* rhombohedral Cr2Te2Se (R-3m): hybrid DFT (HSE06) calculated monolayer band gap 0.93 eV
* WTe2 (R3m): hybrid DFT (HSE06) calculated monolayer band gap 1.46 eV
* Ag2OsBr6 (R-3): hybrid DFT (HSE06) calculated monolayer band gap 1.34 eV
* monoclinic PtSnTe4 (P2/m): hybrid DFT (HSE06) calculated monolayer band gap 0.40 eV
* Tl2CN2 (P-1): r2SCAN+rVV10 calculated monolayer band gap 2.29 eV, calculated single-layer band gap including spin-orbit interaction 2.23 eV
* YbSnBr4 (P2/m): hybrid DFT (HSE06) calculated monolayer band gap 2.20 eV
* orthorhombic InSbTe3 (Pnma): hybrid DFT (HSE06) calculated monolayer band gap 1.21 eV
* Mn2PdO6 (P-31m): hybrid DFT (HSE06) calculated monolayer band gap 3.57 eV
* rhombohedral yttrium oxychloride (R-3m): r2SCAN+rVV10 calculated monolayer band gap 4.85 eV, calculated Eg,dir (monolayer) 5.19 eV
* monoclinic BaSrAs (P2_1/m): r2SCAN+rVV10 calculated monolayer band gap 0.00 eV
* BiHgO2Br (P21/m): hybrid DFT (HSE06) calculated monolayer band gap 3.75 eV
* monoclinic C6H8AgBrN2 (P2_1/c): hybrid DFT (HSE06) calculated monolayer band gap 4.11 eV
* triclinic calcium metaborate tetrahydrate (P-1): hybrid DFT (HSE06) calculated monolayer band gap 6.17 eV
* orthorhombic sodium amidoborane (Pbca): hybrid DFT (HSE06) calculated monolayer band gap 5.07 eV
* InSe (P-6m2): hybrid DFT (HSE06) calculated monolayer band gap 2.43 eV
* monoclinic copper hypophosphite (P2_1/c): hybrid DFT (HSE06) calculated monolayer band gap 4.29 eV